First-principles data

[HSE06] LaYGeSe (R3m), P substituting for Ge, 1 in 7 (remark: doubtful: the average over energy may be far from the value at the Fermi level itself, and can even change the other way): N(E) within ~0.4 eV of E_F = 0.137 states/eV per atom
[PBEsol] rhombohedral TaZr3Ca4N8 (R-3m): N(E) within ~0.4 eV of E_F = 0.127 states/eV per atom
[PBEsol] trigonal NbTa4CN4 (P3m1), neutral point defect V_Ta (site 2 of 4), 40 atoms per supercell: N(E) within ~0.4 eV of E_F = 0.354 states/eV per atom
[r2SCAN] tetragonal AgPd5Mn4 (P4/mmm), point defect Fe_Mn (next to 1 Ag, 5 Mn and 8 Pd), Fe doping level: 25% (remark: not the ground state): N(E) within ~0.4 eV of E_F = 0.422 states/eV per atom, electron spin polarization in an energy window around E_F = -41.66 %, total magnetic moment per cell = 17.55 μB, largest local spin magnetic moment μ_spin = 4.262 μB
[PBEsol] Zr3MoAl2N2 (P3m1), Hf substituting for Zr (site 1 of 3), 1 in 12: N(E) within ~0.4 eV of E_F = 0.429 states/eV per atom
[r2SCAN+D3(BJ)+SOC] trigonal Ga2Au4Mg2Sr3 (P-3m1), neutral point defect V_Au (4-fold site), 33 atoms per supercell: N(E) within ~0.4 eV of E_F = 0.513 states/eV per atom
[SOGGA] tetragonal AlGa4Ir (I4/mcm), point defect Si_Ga, substitution level 1/16 (remark: doubtful): N(E) within ~0.4 eV of E_F = 0.358 states/eV per atom
[PBEsol] Zr5Sb3 (P63/mcm): N(E) within ~0.4 eV of E_F = 0.864 states/eV per atom